C1 N3 Ta2 V2 (No. 25) by AM05 → calculated band gap 0.00 eV
Zr4GaO2S (P-6m2) by SevenNet-0 (machine-learned potential) → volume 16.0 Å³ per atom
Ag1 B1 Hg2 Se4 (No. 82), -0.8% equibiaxial strain in (001) by MACE-MPA-0 (machine-learned potential) → lowest optical phonon at the zone centre (negative if imaginary) 24.46 cm⁻¹
pyrite-type palladium pernitride by DFT-PBEsol → bulk modulus 70 GPa
Al1 H1 O3 Sr2 (No. 107), +1.5% equibiaxial strain in (110) by DFT-r2SCAN → lattice constant a 3.775 Å, lattice constant c 13.03 Å, density 4.495 g/cm³, mean distance to the nearest neighbour 2.146 Å, shortest distance from Sr to its first shell of neighbours 2.511 Å, longest distance from Sr to its first shell of neighbours 2.733 Å
Ta1 Zn3 (No. 187) by DFT-r2SCAN → density of states within about 0.2 eV of the Fermi level 0.483 states/eV per atom, mean Fermi velocity 5.535 10⁵ m/s, Drude plasma energy (mean over directions) 5.449 eV, Drude plasma energy (in the basal plane) 6.165 eV, resistivity times mean free path, ρλ (mean over directions) 11.11 10⁻¹⁶ Ω m², resistivity times mean free path, ρλ (in the basal plane) 8.691 10⁻¹⁶ Ω m²
N3 Sc1 V2 (No. 71), at the lattice parameters of ScTi2N3 by DFT (LDA) → density of states within about 0.2 eV of the Fermi level 0.700 states/eV per atom
YSc2GaN4 (Cmmm) by DFT-PBEsol → bulk modulus 196 GPa
S4 Se2 Sn3 (No. 12), -1.5% strain applied along the [010] axis by HSE06+D3(BJ) → calculated band gap 1.43 eV
As1 Ga2 In1 N1 Sb1 (No. 8) by vdW-DF-C09 → volume 22.1 Å³ per atom
Ba1 In1 O8 Rh3 Sr1 (No. 160) by mBEEF → energy of formation -1.72 eV per atom
In1 Li1 Nb1 Rh1 (No. 216) by DFT-r2SCAN → lattice constant a 6.315 Å, density 8.378 g/cm³, mean distance to the nearest neighbour 2.734 Å